First-principles data

When a neutral Na atom interacting with a neutral Pb atom in vacuum (lowest-energy state found, zero impact parameter, as a function of c.m. collision energy) is calculated with scalar-relativistic CCSD(T) (remark: not checked against measurements; lacks spin-orbit coupling, which matters here), the minimum interatomic separation R_min in a collision at 1 eV is 2.101 Å, the minimum interatomic separation R_min in a collision at 3 eV is 1.912 Å, the minimum interatomic separation R_min in a collision at 10 eV is 1.616 Å, the minimum interatomic separation R_min in a collision at 30 eV is 1.329 Å and the minimum interatomic separation R_min in a collision at 100 eV is 1.043 Å.
We ran scalar-relativistic r2SCAN on a neutral V atom interacting with a neutral Bi atom in vacuum (lowest-energy state found, zero impact parameter, as a function of c.m. collision energy) (remark: not checked against measurements; r2SCAN's free V atom has a configuration that isn't the lowest in CCSD(T); lacks spin-orbit coupling, which matters here) and found that its minimum interatomic separation R_min in a collision at 1 eV is 2.028 Å, its minimum interatomic separation R_min in a collision at 3 eV is 1.918 Å, its minimum interatomic separation R_min in a collision at 10 eV is 1.711 Å, its minimum interatomic separation R_min in a collision at 30 eV is 1.466 Å, its minimum interatomic separation R_min in a collision at 100 eV is 1.174 Å and its minimum interatomic separation R_min in a collision at 300 eV is 0.902 Å.
We ran scalar-relativistic Hartree-Fock on a neutral P atom interacting with a neutral Ta atom in vacuum (lowest-energy state found, zero impact parameter, as a function of c.m. collision energy) (remark: not checked against measurements) and found that its minimum interatomic separation R_min in a collision at 1000 eV is 0.570 Å and its minimum interatomic separation R_min in a collision at 3000 eV is 0.4005 Å.
We ran scalar-relativistic Hartree-Fock on a neutral C atom interacting with a neutral Zn atom in vacuum (lowest-energy state found, zero impact parameter, as a function of c.m. collision energy) (remark: not checked against measurements) and found that its minimum interatomic separation R_min in a collision at 1000 eV is 0.3533 Å and its minimum interatomic separation R_min in a collision at 3000 eV is 0.217 Å.
When a neutral Mn atom interacting with a neutral Kr atom in vacuum (lowest-energy state found, zero impact parameter, as a function of c.m. collision energy) is calculated with scalar-relativistic r2SCAN (remark: not checked against measurements), the minimum interatomic separation R_min in a collision at 1 eV is 2.345 Å, the minimum interatomic separation R_min in a collision at 3 eV is 1.969 Å, the minimum interatomic separation R_min in a collision at 10 eV is 1.634 Å, the minimum interatomic separation R_min in a collision at 30 eV is 1.334 Å, the minimum interatomic separation R_min in a collision at 100 eV is 1.040 Å and the minimum interatomic separation R_min in a collision at 300 eV is 0.804 Å.
When an isolated pair of neutral Ni and Re atoms (lowest electronic state found, head-on collision, by centre-of-mass energy) is calculated with scalar-relativistic PBE0 (remark: not checked against measurements), the minimum interatomic separation R_min in a collision at 300 eV is 0.854 Å, the minimum interatomic separation R_min in a collision at 1000 eV is 0.647 Å and the minimum interatomic separation R_min in a collision at 3000 eV is 0.4732 Å.
We ran scalar-relativistic Hartree-Fock on an isolated pair of neutral Ne and Cd atoms (lowest electronic state found, head-on collision, by centre-of-mass energy) (remark: not checked against measurements) and found that its minimum interatomic separation R_min in a collision at 1000 eV is 0.4927 Å and its minimum interatomic separation R_min in a collision at 3000 eV is 0.3234 Å.
When a neutral Si atom interacting with a neutral Zr atom in vacuum (lowest-energy state found, zero impact parameter, as a function of c.m. collision energy) is calculated with scalar-relativistic MP2 (remark: not checked against measurements), the minimum interatomic separation R_min in a collision at 1000 eV is 0.517 Å and the minimum interatomic separation R_min in a collision at 3000 eV is 0.343 Å.
When an isolated pair of neutral Ti and Ru atoms (lowest electronic state found, head-on collision, by centre-of-mass energy) is calculated with scalar-relativistic MP2 (remark: not checked against measurements; far from CCSD(T), as second order isn't enough), the minimum interatomic separation R_min in a collision at 30 eV is 1.182 Å.
When a neutral Ne atom interacting with a neutral In atom in vacuum (lowest-energy state found, zero impact parameter, as a function of c.m. collision energy) is calculated with scalar-relativistic LDA (remark: not checked against measurements), the minimum interatomic separation R_min in a collision at 1 eV is 2.001 Å, the minimum interatomic separation R_min in a collision at 3 eV is 1.745 Å, the minimum interatomic separation R_min in a collision at 10 eV is 1.467 Å, the minimum interatomic separation R_min in a collision at 30 eV is 1.227 Å, the minimum interatomic separation R_min in a collision at 100 eV is 0.966 Å and the minimum interatomic separation R_min in a collision at 300 eV is 0.717 Å.
When a neutral Ga atom interacting with a neutral Rh atom in vacuum (lowest-energy state found, zero impact parameter, as a function of c.m. collision energy) is calculated with scalar-relativistic MP2 (remark: not checked against measurements), the minimum interatomic separation R_min in a collision at 30 eV is 1.319 Å, the minimum interatomic separation R_min in a collision at 100 eV is 1.082 Å and the minimum interatomic separation R_min in a collision at 300 eV is 0.846 Å.
We ran scalar-relativistic PBE0 on a neutral K atom interacting with a neutral Cu atom in vacuum (lowest-energy state found, zero impact parameter, as a function of c.m. collision energy) (remark: not checked against measurements) and found that its minimum interatomic separation R_min in a collision at 1000 eV is 0.507 Å and its minimum interatomic separation R_min in a collision at 3000 eV is 0.3383 Å.
We ran scalar-relativistic ωB97M-V on a neutral N atom interacting with a neutral Sb atom in vacuum (lowest-energy state found, zero impact parameter, as a function of c.m. collision energy) (remark: not checked against measurements) and found that its minimum interatomic separation R_min in a collision at 1 eV is 1.472 Å, its minimum interatomic separation R_min in a collision at 3 eV is 1.422 Å, its minimum interatomic separation R_min in a collision at 10 eV is 1.309 Å, its minimum interatomic separation R_min in a collision at 30 eV is 1.144 Å, its minimum interatomic separation R_min in a collision at 100 eV is 0.897 Å and its minimum interatomic separation R_min in a collision at 300 eV is 0.665 Å.
We ran scalar-relativistic r2SCAN on a neutral C atom interacting with a neutral Ba atom in vacuum (lowest-energy state found, zero impact parameter, as a function of c.m. collision energy) (remark: not checked against measurements) and found that its minimum interatomic separation R_min in a collision at 1 eV is 1.578 Å, its minimum interatomic separation R_min in a collision at 3 eV is 1.498 Å, its minimum interatomic separation R_min in a collision at 10 eV is 1.340 Å, its minimum interatomic separation R_min in a collision at 30 eV is 1.145 Å, its minimum interatomic separation R_min in a collision at 100 eV is 0.898 Å and its minimum interatomic separation R_min in a collision at 300 eV is 0.657 Å.
When an isolated pair of neutral B and Tc atoms (lowest electronic state found, head-on collision, by centre-of-mass energy) is calculated with scalar-relativistic PBE0 (remark: not checked against measurements), the minimum interatomic separation R_min in a collision at 1 eV is 1.323 Å, the minimum interatomic separation R_min in a collision at 3 eV is 1.273 Å, the minimum interatomic separation R_min in a collision at 10 eV is 1.161 Å, the minimum interatomic separation R_min in a collision at 30 eV is 1.002 Å, the minimum interatomic separation R_min in a collision at 100 eV is 0.783 Å and the minimum interatomic separation R_min in a collision at 300 eV is 0.578 Å.
We ran scalar-relativistic MP2 on a neutral B atom interacting with a neutral Sn atom in vacuum (lowest-energy state found, zero impact parameter, as a function of c.m. collision energy) (remark: not checked against measurements) and found that its minimum interatomic separation R_min in a collision at 1 eV is 1.622 Å, its minimum interatomic separation R_min in a collision at 3 eV is 1.527 Å, its minimum interatomic separation R_min in a collision at 10 eV is 1.341 Å, its minimum interatomic separation R_min in a collision at 30 eV is 1.102 Å, its minimum interatomic separation R_min in a collision at 100 eV is 0.828 Å and its minimum interatomic separation R_min in a collision at 300 eV is 0.612 Å.
When an isolated pair of neutral K and Hg atoms (lowest electronic state found, head-on collision, by centre-of-mass energy) is calculated with scalar-relativistic ωB97M-V (remark: not checked against measurements), the minimum interatomic separation R_min in a collision at 1000 eV is 0.632 Å and the minimum interatomic separation R_min in a collision at 3000 eV is 0.4443 Å.
When a neutral Al atom interacting with a neutral Ir atom in vacuum (lowest-energy state found, zero impact parameter, as a function of c.m. collision energy) is calculated with scalar-relativistic CCSD(T) (remark: not checked against measurements; lacks spin-orbit coupling, which matters here), the minimum interatomic separation R_min in a collision at 1 eV is 1.711 Å, the minimum interatomic separation R_min in a collision at 3 eV is 1.643 Å, the minimum interatomic separation R_min in a collision at 10 eV is 1.486 Å, the minimum interatomic separation R_min in a collision at 30 eV is 1.281 Å and the minimum interatomic separation R_min in a collision at 100 eV is 1.028 Å.
When a neutral S atom interacting with a neutral Cs atom in vacuum (lowest-energy state found, zero impact parameter, as a function of c.m. collision energy) is calculated with scalar-relativistic Hartree-Fock (remark: not checked against measurements), the minimum interatomic separation R_min in a collision at 1000 eV is 0.588 Å and the minimum interatomic separation R_min in a collision at 3000 eV is 0.3942 Å.
We ran scalar-relativistic LDA on an isolated pair of neutral Rb and I atoms (lowest electronic state found, head-on collision, by centre-of-mass energy) (remark: not checked against measurements) and found that its minimum interatomic separation R_min in a collision at 1 eV is 2.209 Å, its minimum interatomic separation R_min in a collision at 3 eV is 2.110 Å, its minimum interatomic separation R_min in a collision at 10 eV is 1.892 Å, its minimum interatomic separation R_min in a collision at 30 eV is 1.593 Å, its minimum interatomic separation R_min in a collision at 100 eV is 1.251 Å and its minimum interatomic separation R_min in a collision at 300 eV is 0.955 Å.
We ran scalar-relativistic MP2 on a neutral Hf atom interacting with a neutral Pt atom in vacuum (lowest-energy state found, zero impact parameter, as a function of c.m. collision energy) (remark: not checked against measurements; lacks spin-orbit coupling, which matters here) and found that its minimum interatomic separation R_min in a collision at 30 eV is 1.425 Å and its minimum interatomic separation R_min in a collision at 100 eV is 1.202 Å.
We ran scalar-relativistic CCSD(T) on a neutral S atom interacting with a neutral Sn atom in vacuum (lowest-energy state found, zero impact parameter, as a function of c.m. collision energy) (remark: not checked against measurements) and found that its minimum interatomic separation R_min in a collision at 1000 eV is 0.572 Å and its minimum interatomic separation R_min in a collision at 3000 eV is 0.3863 Å.
When an isolated pair of neutral O and Ta atoms (lowest electronic state found, head-on collision, by centre-of-mass energy) is calculated with scalar-relativistic Hartree-Fock (remark: not checked against measurements; lacks spin-orbit coupling, which matters here), the minimum interatomic separation R_min in a collision at 1 eV is 1.366 Å, the minimum interatomic separation R_min in a collision at 3 eV is 1.325 Å, the minimum interatomic separation R_min in a collision at 10 eV is 1.224 Å, the minimum interatomic separation R_min in a collision at 30 eV is 1.072 Å and the minimum interatomic separation R_min in a collision at 100 eV is 0.866 Å.
We ran scalar-relativistic Hartree-Fock on a neutral Br atom interacting with a neutral Re atom in vacuum (lowest-energy state found, zero impact parameter, as a function of c.m. collision energy) (remark: not checked against measurements) and found that its minimum interatomic separation R_min in a collision at 300 eV is 0.927 Å, its minimum interatomic separation R_min in a collision at 1000 eV is 0.683 Å and its minimum interatomic separation R_min in a collision at 3000 eV is 0.505 Å.
We ran scalar-relativistic PBE0 on an isolated pair of neutral Sr and Ba atoms (lowest electronic state found, head-on collision, by centre-of-mass energy) (remark: not checked against measurements) and found that its minimum interatomic separation R_min in a collision at 1000 eV is 0.704 Å and its minimum interatomic separation R_min in a collision at 3000 eV is 0.499 Å.
When a neutral Li atom interacting with a neutral As atom in vacuum (lowest-energy state found, zero impact parameter, as a function of c.m. collision energy) is calculated with scalar-relativistic ωB97M-V (remark: not checked against measurements), the minimum interatomic separation R_min in a collision at 1000 eV is 0.275 Å and the minimum interatomic separation R_min in a collision at 3000 eV is 0.1635 Å.
When an isolated pair of neutral Co and Tc atoms (lowest electronic state found, head-on collision, by centre-of-mass energy) is calculated with scalar-relativistic MP2 (remark: not checked against measurements), the minimum interatomic separation R_min in a collision at 100 eV is 1.001 Å, the minimum interatomic separation R_min in a collision at 300 eV is 0.799 Å, the minimum interatomic separation R_min in a collision at 1000 eV is 0.600 Å and the minimum interatomic separation R_min in a collision at 3000 eV is 0.4228 Å.
When a neutral Rh atom interacting with a neutral Ag atom in vacuum (lowest-energy state found, zero impact parameter, as a function of c.m. collision energy) is calculated with scalar-relativistic CCSD(T) (remark: not checked against measurements), the minimum interatomic separation R_min in a collision at 1 eV is 1.995 Å, the minimum interatomic separation R_min in a collision at 3 eV is 1.886 Å, the minimum interatomic separation R_min in a collision at 10 eV is 1.680 Å, the minimum interatomic separation R_min in a collision at 30 eV is 1.446 Å, the minimum interatomic separation R_min in a collision at 100 eV is 1.176 Å and the minimum interatomic separation R_min in a collision at 300 eV is 0.929 Å.
We ran scalar-relativistic MP2 on an isolated pair of neutral Pt atoms (lowest electronic state found, head-on collision, by centre-of-mass energy) (remark: not checked against measurements) and found that its minimum interatomic separation R_min in a collision at 300 eV is 1.020 Å.
When an isolated pair of neutral Na and Ba atoms (lowest electronic state found, head-on collision, by centre-of-mass energy) is calculated with scalar-relativistic PBE0 (remark: not checked against measurements), the minimum interatomic separation R_min in a collision at 1 eV is 2.612 Å, the minimum interatomic separation R_min in a collision at 3 eV is 2.170 Å, the minimum interatomic separation R_min in a collision at 10 eV is 1.742 Å, the minimum interatomic separation R_min in a collision at 30 eV is 1.387 Å, the minimum interatomic separation R_min in a collision at 100 eV is 1.022 Å and the minimum interatomic separation R_min in a collision at 300 eV is 0.769 Å.
When a neutral Zr atom interacting with a neutral Sn atom in vacuum (lowest-energy state found, zero impact parameter, as a function of c.m. collision energy) is calculated with scalar-relativistic ωB97M-V (remark: not checked against measurements), the minimum interatomic separation R_min in a collision at 1000 eV is 0.699 Å and the minimum interatomic separation R_min in a collision at 3000 eV is 0.4937 Å.
We ran scalar-relativistic ωB97M-V on a neutral Mn atom interacting with a neutral Tc atom in vacuum (lowest-energy state found, zero impact parameter, as a function of c.m. collision energy) (remark: not checked against measurements) and found that its minimum interatomic separation R_min in a collision at 1000 eV is 0.596 Å and its minimum interatomic separation R_min in a collision at 3000 eV is 0.4146 Å.